First-principles data

Q: What does DD-PBE0 on HSE06 geometries give for a Cu substitutional on La (Cu_La) in hexagonal La2O3 (space group P-3m1, no. 164) (charge +2, spin 1, about C1 symmetry, nucleus: La with 7 O at 2.33 to 2.78 Å, 2.78 Å from the atom with the most spin, mean of 2 alike) (remark: a lower, rearranged state exists; the isotropic part lacks core polarization)?
A: The isotropic HFCC for lanthanum-139 is -6.17 MHz and the anisotropic HF constant b of ¹³⁹La (defined by A∥ = a + 2b) is -0.57 MHz.